Crystal	Theory	Remark	Harmonic free energy of adsorption at 10 Pa (200 °C) [eV]	Harmonic free energy of adsorption at 10 Pa (300 °C) [eV]	Harmonic free energy of adsorption at 10 Pa (400 °C) [eV]
CH2CO adsorbed on the Ru(0001) surface	rev-vdW-DF2	this method missed its lab check on binding energies	-0.74	-0.47	-0.20